According to ωB97M-V//ωB97X-D3(BJ), the product complex of the gas-phase ligand exchange RhCl(PF3)2 + SiH(CH3)3 → RhH(PF3)2 + SiCl(CH3)3 (singlet) (remark: not checked against measurements) has an enthalpy at 298 K with respect to the infinitely separated reactants of -113.3 kJ mol⁻¹.

At the ωB97M(2) with measured sublimation enthalpies and rev-vdW-DF2's formation energy of the solid level, the reaction Ni(CH2CHCH2)Cp(g) + 2 Al(CH3)3(g) → NiAl(s) + 1/8 Al(CH3)2Cp(g) + 7/8 Al(CH2CHCH2)(CH3)2(g) + CpH(g) + 15/8 C2H4(g) + 7/4 H2(g) (remark: the same calculation in ωB97M-V missed its lab check) shows a ΔrH(298 K) of 1.63 eV.

At the LC-ωPBE-D3(BJ)/SMD//B3LYP-D4 level, Si–Si bond cleavage in the silicon cluster model Si(SiH₃)(OH)₂-SiH₃ by HF with HCl in aqueous solution (associative mechanism, 3 additional explicit waters, preformed etchant complex at 1 mol/L) (remark: this method missed its lab check) shows a Gibbs free energy of association of the separated reactants into the reactant complex at 25 °C of 13.7 kJ mol⁻¹.

At the collision-limit rate theory on PW6B95-D3(BJ)//ωB97X-D3(BJ) level, the gas-phase ligand-exchange reaction NbF₅ + Ga(CH₃)₃ → Nb(CH₃)F₄ + Ga(CH₃)₂F (remark: not checked against measurements; no saddle was found, and the real rate may be far lower) shows a decadic logarithm of an upper limit on the reaction rate constant in cm³ per molecule per second at 100 °C in the high-pressure limit of -11.8, a decadic logarithm of an upper limit on the reaction rate constant in cm³ per molecule per second at 200 °C in the high-pressure limit of -11.1, a decadic logarithm of an upper limit on the reaction rate constant in cm³ per molecule per second at 300 °C in the high-pressure limit of -10.6 and a decadic logarithm of an upper limit on the reaction rate constant in cm³ per molecule per second at 400 °C in the high-pressure limit of -10.3.

According to PBE0-D3(BJ)/SMD//B3LYP-D4, the aqueous cleavage of the Si-C bond of SiF3-CH2NH2 (a cluster model of a low-k film, as made or after a plasma) by water (3 further explicit waters, in pure water, associative path) (remark: this method missed its lab check) has a free energy of activation ΔG_act (25 °C, max. rise from reactants or any prior minimum) of 135.2 kJ mol⁻¹ and a log₁₀(k_TST/s⁻¹) per bond (pure H₂O, 25 °C) of -10.9.

At the finite-field PBEsol level, those unreacted C-H bonds that were held in place (30 per cell) around the step O-H* + SiMe3(NMe2) → O-SiMe3* + HNMe2 on α-cristobalite SiO₂(101) with a trimethylsiloxy grafting density of 2.4 nm⁻² and 2.4 OH groups per nm² (simulation cell of 1.6 nm²) (remark: not checked against measurements; one of several forms of this termination; the product may have lower forms; each bond is taken as a local mode) shows a ΣI_IR of their stretches (after the step, E ∥ surface normal) of 24 km/mol.

At the TASK level, carbon on the oxygen site near the interface of a-HfO₂ on a-InGaZnO₄ (d_int = 3.1 Å (in a-InGaZnO₄, from interface #1)) (remark: one site in one model; one charge is only metastable; the glass itself may hold the carrier; includes a wider rearrangement of the stack; the same calculation in HSE06 missed its lab check) shows a (0/-1) charge transition level above the a-InGaZnO₄ VBM of 3.08 eV.

At the harmonic transition-state theory on rev-vdW-DF2 level, the reaction HCl* → Cl* + H* on Ru/Si-terminated CsCl-type RuSi(110) precovered with 6.2 P per nm² (A = 0.97 nm²) (remark: this method missed its lab check on clean surfaces' barriers; the surface itself rearranges) shows a 300 °C reverse rate constant per site at unit coverages, log10(k/s⁻¹) of 6.7.

According to harmonic transition-state theory on rev-vdW-DF2, the reaction SiH2I2* → SiHI2* + H* on Si-terminated NiSi2(111) precovered with 15.6 Ni per nm² (1.15 nm² cell) (remark: this method missed its lab check on clean surfaces' barriers) has a 300 °C reverse rate constant per site at unit coverages, log10(k/s⁻¹) of 13.1 and a log10 of the reaction probability per gas-surface collision at 300 °C of 0.0.

At the r2SCAN on HSE06 geometries level, Os on Hf's site in monoclinic HfO2 in P21/c (charge +2, spin 1, about C1 symmetry, nucleus: Hf with 7 O at 2.02 to 2.23 Å, 3.44 Å from the atom with the most spin) shows a Voronoi atomic spin population ρ of 0.004 electrons.

According to HSE06 on r2SCAN+rVV10 geometries, wurtzite-structure AlN with 6.25% cation-site occupancy by zirconium and 2.08% charge-compensating metal-site vacancies ((0001) thin film, 0% epitaxial strain, one Al₄₄Zr₃N₄₈ SQS supercell, lowest unconstrained path found for ferroelectric switching of 48 f.u.) (remark: not checked against measurements) has an energy barrier for polarization reversal of 78.4 meV per formula unit.

At the ωB97X-D3(BJ) level, gaseous Mn(SiH3)(CO)4⁺ (doublet, rearranged, cation of: tetracarbonyl(silyl)manganese) shows a Mn partial atomic charge (Hirshfeld) of 0.03 e and a Hirshfeld spin population ρ_spin(Mn) of 0.95.

At the r2SCAN+rVV10 level, the reaction Ni(Me2amd)* + F* → Ni vacancy + NiF(Me2amd)(g) (Me2amd = N,N'-dimethylacetamidinate) at a top Ni atom (originally bonded to 5 F) on NiF2(110) (1.20 nm² cell) (remark: not checked against measurements) shows an etch product desorption energy of 6.11 eV.

According to CCSD(T)//ωB97X-D3(BJ), the gas-phase ligand-exchange reaction SiH₂ClCH₃ + BH₃ → SiH₃Cl + BH₂CH₃ (remark: not checked against measurements) has an enthalpy of reaction at 298 K of -1.9 kJ mol⁻¹.

According to r2SCAN with half a core hole, an O atom (neighbours Ga at 1.86 Å (which has 4 O), In at 2.07 Å (6 O), In at 2.09 Å (6 O); 2.92 Å from the defect) at an O vacancy (charge +2; the missing O was bonded to 4 In; nearest metals In at 2.5 Å, In at 2.6 Å, In at 2.7 Å, In at 2.8 Å and Ga at 2.9 Å) in amorphous In-Ga oxide (In:Ga = 3:1) (1 eV broadening, energy scale calibrated to ZnO's measured peak) (remark: such values missed their lab check; a learned potential made the glass) has an O K-edge XANES onset energy at σ = 0.25 Mb of 531.83 eV, a center of gravity of the O K-edge absorption from 528 to 548 eV of 538.95 eV, an O K-edge XAS peak position (1st of 3 peaks) of 534.0 eV, an O K-edge absorption peak energy (2nd of 3 peaks) of 536.4 eV and a position of the 3rd of 3 oxygen K-edge X-ray absorption peaks of 539.3 eV.

According to r2SCAN on HSE06 geometries, a vacant O site (Va_O) in zircon (ZrSiO₄) (charge +1, spin 1/2, about Cs symmetry, nucleus: O with 1 Si at 1.63 Å and 2 Zr at 2.16 to 2.23 Å, 3.51 Å from the atom with the most spin, mean of 2 alike) (remark: this charge is never the stable one) has a ¹⁷O quadrupole coupling constant of -2.27 MHz and a Voronoi atomic spin population ρ of 0.025 electrons.